Computed values

* VSc2C2 (space group No. 15): MACE-MPA-0 (machine-learned potential) G_VRH 82.85 GPa, Hill-averaged Young's modulus 206.5 GPa, ν_H 0.246, longitudinal wave velocity of the polycrystalline aggregate 7.800 km/s, polycrystalline shear wave velocity 4.527 km/s, θ_D from elastic constants 627.4 K
* AlNbZrC (space group No. 187): PET-MAD-S 1.6 (machine-learned potential) G_VRH 101.0 GPa, Hill-averaged Young's modulus 244.9 GPa, elastic constant C11 270.6 GPa, elastic constant C12 57.30 GPa, elastic constant C13 96.62 GPa, elastic constant C33 232.3 GPa
* Na5BiF8 (space group C2/m): SevenNet-0 (machine-learned potential) G_VRH 11.07 GPa, Hill-averaged Young's modulus 29.63 GPa, ν_H 0.338, longitudinal wave velocity of the polycrystalline aggregate 3.626 km/s, polycrystalline shear wave velocity 1.793 km/s, θ_D from elastic constants 235.9 K
* Al2AgZr2 (space group No. 127): PET-OMat-S (machine-learned potential) G_VRH 69.15 GPa, Hill-averaged Young's modulus 168.7 GPa, elastic constant C11 174.5 GPa, elastic constant C12 59.19 GPa, elastic constant C13 71.36 GPa, elastic constant C33 150.0 GPa
* Ba2GeTe5 (space group No. 8): PET-OMat-S (machine-learned potential) G_VRH 8.42 GPa, Hill-averaged Young's modulus 22.21 GPa, ν_H 0.319, longitudinal wave velocity of the polycrystalline aggregate 2.461 km/s, polycrystalline shear wave velocity 1.268 km/s, θ_D from elastic constants 124.6 K
* RhAuO2 (space group No. 194): DFT (LDA) G_VRH 47.10 GPa, Hill-averaged Young's modulus 131.6 GPa, elastic constant C11 274.1 GPa, elastic constant C12 145.6 GPa, elastic constant C13 181.3 GPa
* Ga6AsSb5 (space group No. 156): PET-OMAD-S (machine-learned potential) G_VRH 27.32 GPa, Hill-averaged Young's modulus 69.44 GPa, elastic constant C11 91.86 GPa, elastic constant C12 32.13 GPa, elastic constant C13 26.40 GPa, elastic constant C33 100.5 GPa
* LuLaCsF7 (space group No. 38): SevenNet-0 (machine-learned potential) G_VRH 20.89 GPa, Hill-averaged Young's modulus 55.29 GPa, ν_H 0.323, longitudinal wave velocity of the polycrystalline aggregate 3.999 km/s, polycrystalline shear wave velocity 2.043 km/s, θ_D from elastic constants 254.3 K
* CsLiS (space group P-6m2): MACE-MPA-0 (machine-learned potential) G_VRH 15.68 GPa, Hill-averaged Young's modulus 38.85 GPa, elastic constant C11 54.48 GPa, elastic constant C12 17.88 GPa, elastic constant C13 9.20 GPa, elastic constant C33 44.15 GPa
* Bi3AsSe3Te3 (space group R3m): PET-MAD-S 1.6+D3(BJ) (machine-learned potential) G_VRH 18.71 GPa, Hill-averaged Young's modulus 47.58 GPa, elastic constant C11 72.22 GPa, elastic constant C12 22.40 GPa, elastic constant C13 23.14 GPa, elastic constant C33 41.32 GPa
* KCsSe (space group No. 216): PET-OMat-S+D3(BJ) (machine-learned potential) G_VRH 4.79 GPa, Hill-averaged Young's modulus 12.96 GPa, elastic constant C11 24.88 GPa, elastic constant C12 9.63 GPa, elastic constant C44 3.48 GPa, ν_H 0.353
* HgZn2SeTe2 (space group Imm2): Stillinger-Weber (force field) G_VRH 21.34 GPa, Hill-averaged Young's modulus 56.77 GPa, ν_H 0.330, longitudinal wave velocity of the polycrystalline aggregate 3.584 km/s, polycrystalline shear wave velocity 1.806 km/s, θ_D from elastic constants 198.2 K
* CdHgZn3Te5 (space group Imm2): PET-OMAD-S (machine-learned potential) G_VRH 17.95 GPa, Hill-averaged Young's modulus 47.52 GPa, ν_H 0.324, longitudinal wave velocity of the polycrystalline aggregate 3.317 km/s, polycrystalline shear wave velocity 1.694 km/s, θ_D from elastic constants 180.9 K
* Pb2SnSiO8 (space group No. 12): PET-OMAD-S (machine-learned potential) G_VRH 78.22 GPa, Hill-averaged Young's modulus 202.6 GPa, ν_H 0.295, longitudinal wave velocity of the polycrystalline aggregate 5.797 km/s, polycrystalline shear wave velocity 3.127 km/s, θ_D from elastic constants 454.9 K
* ZrNiSi (space group P4/nmm): MACE-MPA-0 (machine-learned potential) G_VRH 94.44 GPa, Hill-averaged Young's modulus 238.6 GPa, elastic constant C11 263.2 GPa, elastic constant C12 109.0 GPa, elastic constant C13 124.1 GPa, elastic constant C33 272.3 GPa
* Zn3AgLa2 (space group No. 187): PET-OMAD-S (machine-learned potential) (remark: doubtful: it relaxed to a cell whose proportions differ from the given one's by over 8%) G_VRH 23.35 GPa, Hill-averaged Young's modulus 61.54 GPa, ν_H 0.318, longitudinal wave velocity of the polycrystalline aggregate 3.407 km/s, polycrystalline shear wave velocity 1.761 km/s, θ_D from elastic constants 211.5 K
* ZrCu3S4 (space group P-43m): MACE-MPA-0 (machine-learned potential) G_VRH 21.82 GPa, Hill-averaged Young's modulus 53.58 GPa, elastic constant C11 76.93 GPa, elastic constant C12 10.76 GPa, elastic constant C44 16.41 GPa, ν_H 0.228
* In2TeSe (space group P-6m2): optPBE-vdW G_VRH 10.73 GPa, Hill-averaged Young's modulus 27.29 GPa, elastic constant C11 49.49 GPa, elastic constant C12 16.95 GPa, elastic constant C13 8.97 GPa, elastic constant C33 24.51 GPa
* CdHgZnSe3 (space group Imm2): PET-OMAD-S (machine-learned potential) G_VRH 18.23 GPa, Hill-averaged Young's modulus 49.20 GPa, ν_H 0.349, longitudinal wave velocity of the polycrystalline aggregate 3.484 km/s, polycrystalline shear wave velocity 1.678 km/s, θ_D from elastic constants 188.8 K
* lithium zinc arsenide (space group No. 186): PET-OMAD-S (machine-learned potential) G_VRH 33.71 GPa, Hill-averaged Young's modulus 85.25 GPa, elastic constant C11 111.5 GPa, elastic constant C12 59.73 GPa, elastic constant C13 22.24 GPa, elastic constant C33 115.2 GPa
* Ti2TaAl5 (space group Pmmm): PET-OMAD-S (machine-learned potential) G_VRH 76.59 GPa, Hill-averaged Young's modulus 188.8 GPa, ν_H 0.232, longitudinal wave velocity of the polycrystalline aggregate 6.355 km/s, polycrystalline shear wave velocity 3.752 km/s, θ_D from elastic constants 494.2 K
* AgZn2InSe4 (space group I-42m): DFT-PBEsol G_VRH 20.40 GPa, Hill-averaged Young's modulus 54.92 GPa, elastic constant C11 75.13 GPa, elastic constant C12 50.40 GPa, elastic constant C13 51.44 GPa
* Ni5Re (space group No. 65): MACE-MPA-0 (machine-learned potential) G_VRH 110.9 GPa, Hill-averaged Young's modulus 286.8 GPa, ν_H 0.293, longitudinal wave velocity of the polycrystalline aggregate 5.748 km/s, polycrystalline shear wave velocity 3.110 km/s, θ_D from elastic constants 456.8 K
* Al4PAs2Sb (space group No. 160): PET-OMAD-S (machine-learned potential) G_VRH 32.18 GPa, Hill-averaged Young's modulus 82.79 GPa, elastic constant C11 110.2 GPa, elastic constant C12 43.74 GPa, elastic constant C13 36.60 GPa, elastic constant C33 127.8 GPa